PET-OMAD-S (machine-learned potential) predicts that S2Sc3Se2 (space group C2/m, #12) has a lowest zone-center optical phonon frequency (negative if imaginary) of 98.11 cm⁻¹.
DFT-PBEsol predicts that ordered In0.5Ga0.125Al0.375P (space group Pm, #6) has a computed width of the largest electronic gap close to E_F of 1.027 eV and a computed HOMO-LUMO gap of 1.027 eV.
DFT-PBEsol predicts that a (101) slab of AuIn4Pd (space group P4/mmm, #123) (3.7 Å slab) has a work function of 4.04 eV.
r2SCAN+rVV10 gives the neutral V(H) defect (site 2 of 4) in FH4MnO5P (space group P-1, #2) (cell size N_atoms = 24) a total magnetization of the cell of 9 μ_B and a maximum local spin moment of 4.393 μ_B.
DFT-PBEsol predicts that GaRuSr2 (space group R3m, #160) has a DOS near E_F (about ±0.4 eV) of 0.692 states/eV per atom.
r2SCAN+rVV10 predicts that the (100) surface of HfNiSi2 (space group P4/nmm) (3.7 Å film) (remark: doubtful) has a DOS near E_F (about ±0.2 eV) of 0.573 states/eV per atom.
BEEF-vdW gives UIr2Ge2 (space group I4/mmm) (remark: not the ground state) a DOS near E_F (about ±0.4 eV) of 1.439 states/eV per atom, a spin polarization P close to the Fermi level of 67.25 % and a maximum local spin moment of 2.298 μ_B.
PET-OMAD-S (machine-learned potential) gives BaRuY3 (space group P6_3/mmc, #194) a lowest zone-center optical phonon frequency (negative if imaginary) of 45.52 cm⁻¹.
DFT (r2SCAN) gives Pd substituting for Al in AlB2 (space group P6/mmm) (1 in 24) (remark: doubtful) an energy of substitution of 0.56 eV.
hybrid DFT (HSE06) predicts that Au4Ba3La (space group P4/mmm, #123) has a DOS near E_F (about ±0.4 eV) of 0.662 states/eV per atom.
DFT-PBEsol predicts that the Ag(Pd) defect (4-fold site) in As2BiPd7 (space group Fmmm, #69) (on 1 of 21 sublattice sites) has a DOS near E_F (about ±0.4 eV) of 0.470 states/eV per atom.
r2SCAN+D3(BJ)-ATM gives the (100) surface of BaMgBiF (space group P4/nmm) (13.9 Å film) a valence band maximum below the vacuum level of 3.34 eV.
BLYP+D3 gives Ge substituting for N (next to 1 Al and 3 Ga) in Ga5AlN4P2 (space group P3) (1 in 12) (remark: doubtful) a total magnetization of the cell of 0.379 μ_B and a maximum local spin moment of 0.105 μ_B.
DFT-PBEsol gives the neutral V(In) defect (site 3 of 3) in ordered BaIn2Ge0.5Sn1.5 (space group P-4m2, #115) (30-atom cell, chemical potentials of the pure elements) a defect formation energy of 0.33 eV.
MS1 gives ordered Ga0.5Al0.5As0.125P0.125Sb0.75 (space group Cm, #8) (remark: doubtful: it includes the strain energy of another functional's geometry) an excess enthalpy over a mechanical mixture of P3m1 Ga2Al2AsSb3 and P3m1 Ga2Al2PSb3 of -0.476 meV per atom.
MACE-MPA-0 (machine-learned potential) gives a (110) slab of CoRh2Se6 (space group C2/m, #12) (3.6 Å slab) a specific surface energy of 0.66 J m⁻².
hybrid DFT (HSE06) predicts that a (11-20) slab of ordered Hg0.2Zn0.8Se0.2Te0.8 (space group R3m, #160) (8.6 Å slab) has a valence band maximum below the vacuum level of 5.73 eV.
HSE06+D3 gives a 2D sheet of F2O3Te2 (space group P-1, #2) (1L nanosheet) an average distance from each atom to its closest neighbor of 1.892 Å, a distance between the outermost atomic planes of 6.000 Å, a lattice parameter a of 5.168 Å and a b-axis length of 6.279 Å.
DFT (r2SCAN) predicts that CGaZr3 (space group Cmcm, #63) has an average volume per atom of 17.8 Å^3/atom.
DFT-PBEsol gives Co4NbRu (space group F-43m, #216) a DOS near E_F (about ±0.4 eV) of 1.327 states/eV per atom, a spin polarization P close to the Fermi level of -37.61 % and a maximum local spin moment of 1.407 μ_B.
DFT (r2SCAN) predicts that a neutral O vacancy (site 2 of 2) in MgMnSe2O8 (space group I-4m2) (36-atom cell, from the pure elements) has a defect formation energy of 0.77 eV.
DFT-PBEsol predicts that Al8MoNiTa2 (space group P3m1, #156) has a DOS near E_F (about ±0.4 eV) of 0.331 states/eV per atom.
DFT-PBEsol gives the neutral Al(Ta) defect in Al4Ru5Ta (space group P4/mmm, #123) (cell size N_atoms = 40) a DOS near E_F (about ±0.4 eV) of 0.618 states/eV per atom.
PET-OMAD-S (machine-learned potential) predicts that the neutral B(i) defect in ordered BaMg2In1.5Ga0.5 (space group P-4m2, #115) (30-atom cell, chemical potentials of the pure elements) has a defect formation energy of 1.47 eV.
DFT-PBEsol predicts that a (110) slab of In2MgSr3 (space group P4/mmm, #123) (8.6 Å slab) has a specific surface energy of 0.60 J m⁻².
N12 gives the (100) surface of Ti6CoCu (space group I4/mmm) (8.4 Å film) a work function of 3.59 eV.
DFT (r2SCAN) predicts that a (100) slab of HfSiTa (about 11 Å thick, orientation given in the ordered crystal's axes, with niobium in place of the outermost tantalum) has a DOS near E_F (about ±0.2 eV) of 0.696 states/eV per atom.
r2SCAN+D3(BJ)-ATM predicts that the neutral Hg(S) defect (site 1 of 5) in ordered Cd0.2Hg0.6Zn0.2S (space group Cm, #8) (30-atom cell, chemical potentials of the pure elements) has a defect formation energy of 4.23 eV.
DFT (r2SCAN) predicts that a (010) slab of AgPt5Zn6 (space group Cmmm, #65) (6.0 Å slab) has a DOS near E_F (about ±0.2 eV) of 0.292 states/eV per atom.
hybrid DFT (HSE06) predicts that a (001) slab of CuSi4Zr2 (space group Cmcm, #63) (3.7 Å slab) (remark: doubtful: it includes the strain energy of another functional's geometry) has a specific surface energy of 1.61 J m⁻².
DFT-PBEsol gives GaTi3 (space group Pmmn, #59) a ΔH_f of -0.35 eV atom⁻¹.
DFT (r2SCAN) gives P3SbTi (space group Pm, #6) a bulk modulus B of 90 GPa.